Calculated properties

Ni$_3$Al in Fm-3m, using the Ni$_3$Sn cell parameters
functional: PET-OMat-S (machine-learned potential)
remark: without LO-TO splitting
highest zone-center phonon: 244 cm⁻¹